DFT results

At the PBEsol level, a neutral Pd interstitial in PdNiCuIn2 in P3m1 (30-atom cell) shows an electronic DOS in a window of about ±0.4 eV centered on the Fermi energy of 0.438 states/eV per atom. According to LDA, Al substituting for Si (site 5 of 8) in GeSi4C2 in Cm (1 in 24) has an electronic DOS in a window of about ±0.4 eV centered on the Fermi energy of 0.194 states/eV per atom.